A (110)-oriented surface of Ti2HfCN2 (space group I4/mmm) (4.4 Å thick layer) was studied in r2SCAN (remark: doubtful: it includes the strain energy of another functional's geometry), where its E_surf equals 1.56 J m-2.

A (100)-oriented surface of TiCoSi (space group Pnma) (12.2 Å thick layer) was studied in PBE, where its E_surf equals 2.65 J m-2.